Task: estimate the r2SCAN result for Pt on the Cu site (Pt_Cu) in rhombohedral Ag3CuCo2Sn2 (space group R-3m) (sublattice concentration 1/4) (remark: doubtful).
Answer: total spin moment ms of the cell 10.12 Bohr magnetons

Task: estimate the MS1 result for LaPd5 (space group Cmmm).
Answer: electronic DOS in a window of about ±0.4 eV centered on the Fermi energy 0.717 states/eV per atom

Q: What does r2SCAN give for Ca on the Rb site (Ca_Rb) in cubic RbBaRhF6 (space group F-43m) (sublattice concentration 1/4)?
A: The a-axis lattice constant is 8.172 Å, the average bond length at the dopant site (12 nearest neighbors) is 2.666 Å and the change in cell volume per atom is -2.916 %.

Task: estimate the HISS result for Pb on the In site (Pb_In) (site 5 of 7) in monoclinic In7P6Sb (space group Cm) (sublattice concentration 1/21) (remark: doubtful).
Answer: total spin moment ms of the cell 0.500 Bohr magnetons and largest atomic spin magnetic moment 0.106 Bohr magnetons

Task: estimate the HSE06 result for the (010) monoclinic PtSTe surface (space group P2_1/m) (thickness t = 13.6 Å).
Answer: calculated E_gap 0.00 eV

Task: estimate the SCAN result for cubic Ti6AlSnC2 (space group Fm-3m) (remark: doubtful: it includes the strain energy of another functional's geometry).
Answer: formation enthalpy -0.69 eV atom⁻¹

Q: What does HSE06 give for La2IrRh2Hg (space group C2/m)?
A: The electronic DOS in a window of about ±0.4 eV centered on the Fermi energy is 0.510 states/eV per atom and the mixing energy relative to La2Rh3Hg and La2Ir3Hg in the R-3m structure is 0.775 meV/atom.

Q: What does r²SCAN+SOC give for a neutral Mg-site vacancy (V_Mg) in cubic MgHfCuZn (space group F-43m) (32-atom supercell, elemental reference states)?
A: The formation enthalpy is 2.28 eV.

Q: What does PBEsol give for the (110) surface of BaSr (space group I41/amd) (10.1 Å film)?
A: The vacuum work function is 2.50 eV.

Task: estimate the r2SCAN result for Pd substituting for Ru in RuRh4Al5 (space group P4/mmm) (1 in 4).
Answer: electronic DOS in a window of about ±0.4 eV centered on the Fermi energy 0.215 states/eV per atom

Q: What does HSE06 give for hexagonal FePdNi6 (space group P-6m2)?
A: The largest atomic spin magnetic moment is 3.460 Bohr magnetons.

Q: What does PET-OMat-S (machine-learned potential) give for the (100) orthorhombic TaNi5 surface (space group Cmmm) (thickness t = 3.6 Å)?
A: The surface energy σ is 2.38 J/m^2.

Q: What does PBEsol give for the (11-20) rhombohedral In3GaP2Sb2 surface (space group R3m) (thickness t = 10.8 Å)?
A: The electron affinity χ is 4.10 eV.

Q: What does r2SCAN give for a (110) thin film of Mg3Ir2Ag (thickness ≈ 11 Å, indices referred to the ordered cell, Cu substituted for the outermost Ag)?
A: The vacuum work function is 4.35 eV.

Task: estimate the HSE06 result for Mn substituting for Ru in Mg2RuGa (space group P63/mmc) (1 in 8) (remark: doubtful).
Answer: substitutional energy 1.17 eV

Q: What does HSE06 give for the (101) tetragonal Ti2Ag surface (space group I4/mmm) (thickness t = 8.4 Å)?
A: The calculated E_gap is 0.00 eV.